Q: What does RPBE + transition-state theory with a kT/h prefactor give for an O dangling bond (backed by one Si) near the interface of SiO2 on Si(001) (model 2) (3.4 Å into the amorphous SiO2 from interface 2, total charge 0, reaction: O-H + H′2 → O-H′ + HH′) (remark: one path at one site in one model; the same calculation in HSE06 missed its lab check)?
A: The log10(k_f/s⁻¹) with zero-point energy correction at 125 °C is -16.9, the log10(k_f/s⁻¹) with zero-point energy correction at 400 °C is -4.5, the log10 k_r (s⁻¹, ZPE-corrected, T = 125 °C) is -17.4 and the log10 k_r (s⁻¹, ZPE-corrected, T = 400 °C) is -4.8.

Task: estimate the HISS + transition-state theory with a kT/h prefactor result for a C dangling bond on a top-layer C_Si antisite back-bonded to three C atoms near the polar-face SiO₂/4H-SiC interface (model 4) (0.9 Å into the 4H-SiC from interface 1, the Si face, (0001), of 4H-SiC against SiO2, total charge 0, reaction: C-H + H′2 → C-H′ + HH′) (remark: one path at one site in one model; the same calculation in HSE06 missed its lab check).
Answer: log10(k_f/s⁻¹) with zero-point energy correction at 125 °C -43.7, log10(k_f/s⁻¹) with zero-point energy correction at 400 °C -20.3, log10 k_r (s⁻¹, ZPE-corrected, T = 125 °C) -43.8 and log10 k_r (s⁻¹, ZPE-corrected, T = 400 °C) -20.4